{"compound": "alpha-Al2O3", "space_group": "R-3c", "system": "Na on Al's site, charge 0, spin 1, about C1 symmetry, nucleus: Al with 6 O at 1.81 to 2.02 Å, 1.88 Å from the atom with the most spin, mean of 2 alike", "method": "DD-PBE0 on HSE06 geometries", "remark": "the isotropic part lacks core polarization", "²⁷Al isotropic hyperfine coupling constant [MHz]": -14.4, "axial part b of the aluminum-27 hyperfine interaction (A∥ = A_iso + 2b) [MHz]": 0.55}
{"compound": "wurtzite AlN", "space_group": "P63mc", "system": "Be on Al's site next to Y on Al's site, charge 0, spin 1/2, about C1 symmetry, nucleus: Al with 4 N at 1.84 to 1.94 Å, 1.94 Å from the atom with the most spin", "method": "HSE", "remark": "the isotropic part lacks core polarization", "²⁷Al isotropic hyperfine coupling constant [MHz]": -19.3, "axial part b of the aluminum-27 hyperfine interaction (A∥ = A_iso + 2b) [MHz]": 0.75}